First-principles data

## Sr2P in R-3m, (11-20) surface, 11.1 Å film
r²SCAN results
surface energy: 0.6 J m-2

## Ti₂Sr₂AsSbOF₂ in I4mm
PBEsol results
remark: without LO-TO splitting
ω_max(Γ): 520 cm⁻¹

## NbTa₅Hf₂C₆ in R3m, large pair separation
HSE06 results
remark: doubtful: it includes the strain energy of another functional's geometry
pair interaction energy (negative = attractive): -0.042 eV

## Ga₄Au₂Sc₃ in C2/m, (001) surface, film 14.6 angstroms in thickness
r²SCAN results
computed Eg: 0.0 eV

## Ga5AlN5P in Cm, neutral P-on-N antisite (site 5 of 5), 36-atom cell, from the pure elements
MACE-MPA-0 (machine-learned potential) results
formation enthalpy: 2.0 eV

## SnInMg₂Sr in I4mm, (100) surface, film 7.0 angstroms in thickness
HISS results
vacuum work function: 3.6 eV

## GaAl₇Co₂Rh₂Ir₄ in Cm, middle pair
HSE06 results
remark: doubtful: it includes the strain energy of another functional's geometry
pair interaction energy (negative = attractive): 0.001 eV

## CuY₂Mg₃ in P6₃/mmc
SevenNet-0 (machine-learned potential) results
minimum optical phonon frequency ω_min at the Γ point (imaginary modes negative): -41.27 cm⁻¹

## SnAgY₂ in P4/mmm
r²SCAN results
density of states within about 0.4 eV of the Fermi energy: 0.721 states/eV per atom

## Fe3Ni4Ga in I4/mmm
SevenNet-l3i5 (machine-learned potential) results
Hill-averaged shear modulus GH: 62.99 GPa
Young's modulus (Voigt–Reuss–Hill average): 164.8 GPa
elastic stiffness constant C11: 177.7 GPa
elastic stiffness constant C12: 114.1 GPa
elastic stiffness constant C13: 125.4 GPa
elastic stiffness constant C33: 208.7 GPa

## Ti2Te3 in C2/m
PBEsol results
density of states within about 0.2 eV of the Fermi energy: 0.782 states/eV per atom

## La₃NTeSe in P2₁/m, (010) surface, film 6.3 angstroms in thickness
r²SCAN results
surface energy: 0.9 J m-2

## ZnAu₃Y₄ in P4/mmm, neutral Au-on-Zn antisite, relative to the pure elements, supercell of 32 atoms
r²SCAN results
formation enthalpy: -0.9 eV

## TiHf₃S₄Se₄ in Pm, nanosheet, 2 layers thick
rVV10 results
hole effective mass (harmonic mean over directions): 0.197 m₀

## SrCa3Ag4 in Pmm2, neutral Sr vacancy, 32-atom cell
r²SCAN results
mean outward relaxation of the nearest neighbours around the defect: -0.034 angstrom
greatest distance moved by any host atom: 0.097 angstrom

## CrW₂NbN₂ in P4mm
PBEsol+DMFT results
maximum dynamically screened moment of a d shell in the paramagnetic state: 1.633 μ_B
largest instantaneous d-shell magnetic moment: 2.373 μ_B